Simulation summary

reaction SiH2I2* → SiH2I* + I* on Si-terminated TaSi2(10-12) precovered with 6.5 I per nm², surface cell area 1.53 nm² / RPBE//rev-vdW-DF2 (remark: the surface itself rearranges; the layer rearranges into a higher form than its reference, and a lower one may exist; the barrier may be far too high, as the path may not begin at the reactant's lowest pose; the search may have missed a lower arrangement of the layer) / E_a of the reverse step, with the products adsorbed apart as the reference: 0.60 eV
Pt(111) (clean surface), ordered monolayer of the phosphonic acid C12H24F3O3P (R-PO(OH)2 → RPO3H* + ½ H2, R = 12,12,12-trifluorododecyl), 1-molecule cell, 3.75 molecules/nm² / optB88-vdW on rev-vdW-DF2 geometries (remark: this kind of calculation missed its lab check; such changes were mostly too negative; noisy by about 0.05 eV) / overlayer-induced change in work function ΔW: -0.80 eV
Ti substituting for Si at the coincidence interface of tetragonal WSi2(110) with Ti-terminated TiN(111), ground-state solute site, one solute per 0.71 nm² of interface, lattice-matched at 4:9 surface cells with a 0.2° twist, TiN strained by 1.2% and 0.4% / DFT-r2SCAN (remark: an idealized interface, with no sites tried inside the TiN) / d_min(Ti-Si) at the Ti solute: 2.59 Å / d_min(Ti-W) at the Ti solute: 2.64 Å / distance from the Ti solute to the nearest Ti atom: 2.82 Å / net Bader charge of the Ti solute: 1.08 e / atomic magnetic moment of the Ti solute, Hirshfeld partitioning: 0.00 Bohr magnetons / Voronoi cell volume of the Ti solute: 14.8 Å^3
(110) surface of germanium with every outermost atom terminated by a single hydrogen atom, etch step (*Ge)(*GeH)2Ge(NH2) + HF(g) → (*Ge)(*GeH)GeF(NH2) + *GeH2 (HF breaking the Ge-Ge chain bond), 1.36 nm² surface cell / HSE06-D3(BJ)//r2SCAN+rVV10 with a ωB97M-V cluster correction (remark: r2SCAN+rVV10 missed its lab check on barriers) / ΔE‡ relative to the adsorbed reactants: 2.53 eV / ΔE‡ measured from the separated reactants: 1.97 eV / reverse activation energy: 1.21 eV
amorphous indium gallium zinc oxide with an atomic ratio of In:Ga:Zn = 2:1:1, Zn atom (bonded to 4 O; 3.49 Å from the defect) at interstitial H (charge -1; as H on metal; nearest metals In at 1.8 Å, In at 2.7 Å, Zn at 2.8 Å, Zn at 2.9 Å and Zn at 3.5 Å) / LAK on r2SCAN geometries (remark: such values missed their lab check; a learned potential made the glass; usually not the lowest form at this charge) / C_Q (e²qQ/h) of ⁶⁷Zn: 21.8 MHz
rhombohedral TiBaO3, silver at an interstitial site, dopant-favourable growth limit, μ_Ag − μ_Ag(elemental) = 0 eV / r2SCAN with HSE06 band edges (remark: a lower state may be missing; not checked against measurements) / defect formation energy of the +3 charge state for E_F at the valence band edge: -0.15 eV / defect formation energy of the +2 charge state for E_F at the valence band edge: 1.43 eV / defect formation energy of the +1 charge state for E_F at the valence band edge: 3.48 eV / formation energy (E_F = E_g/2): 5.39 eV
gas-phase abstraction from SiCl(CH3)3 by atomic chlorine to form SiCl(CH2)(CH3)2 and HCl / CCSD(T)//ωB97X-D3(BJ) (remark: the same calculation in ωB97M-V missed its lab check on activation energies) / enthalpy barrier at 298 K with respect to the free reactants on the doublet potential energy surface: -2.8 kJ/mol
Al2Pt [Fm-3m], CaF2-type, uniaxial tensile stress along [100] superimposed on a fixed hydrostatic pressure of 4 GPa, other stresses relaxed, stress and strain measured from the pressurized state / DFT-r2SCAN (remark: past the first instability in r2SCAN) / σ_true at 10% tensile strain: 8.40 GPa / σ_true at 12.5% tensile strain: 10.1 GPa / σ_true at 15% tensile strain: 12.2 GPa / σ_true at 17.5% tensile strain: 14.4 GPa / σ_true at 20% tensile strain: 16.8 GPa / σ_true at 22.5% tensile strain: 19.4 GPa
ligand redistribution Sc(CH3)2Cl(g) + Al(CH3)3(g) → Sc(CH3)3(g) + Al(CH3)2Cl(g) / r2SCAN-D4//ωB97X-D3(BJ) (remark: not checked against measurements) / enthalpy of reaction at 298 K: 67.6 kJ/mol
amorphous indium gallium zinc oxide with an atomic ratio of In:Ga:Zn = 3:2:1, O atom (bonded to 3 In; 2.05 Å from the defect) at interstitial H (charge +1; as a hydroxyl; nearest metals Zn at 2.3 Å, In at 2.4 Å, In at 2.6 Å, In at 2.7 Å and In at 3.5 Å) / HSE06 on r2SCAN geometries (remark: such values missed their lab check; a learned potential made the glass) / ¹⁷O NMR quadrupolar coupling parameter C_Q: 5.09 MHz
the aqueous oxidation of the Si-C bond of Si(OH)2F-CH3 (a cluster model of a low-k organosilicate) by H2O2 with F⁻, 3 further explicit waters, etchant at 1 mol/L, its parts already together, multistep oxidation / ωB97M-V/C-PCM//B3LYP-D4 (remark: this method missed its lab check; probably too high, as this functional overestimates saddles with a long O-O bond) / ΔG‡_TS2 vs. infinitely separated reactants, C-O formation, Si-C and O-O scission, H transfer, 25 °C: 141.0 kJ/mol
F at the Cu(111)/α-Al2O3(0001) coincidence interface with Al-terminated α-Al2O3, one solute atom per 0.72 nm², with Al2O3 strained -4.2% and -4.2% to fit a 13:4 surface-cell match at 13.9° rotation / DFT-r2SCAN (remark: not checked against measurements; an idealized interface, with no sites tried inside the Al2O3; the cell's two interfaces act on each other across the thin layer; the fracture surfaces are metastable) / solute free-surface segregation energy, Cu fracture surface vs bulk Cu substitutional site (negative if favourable): -3.10 eV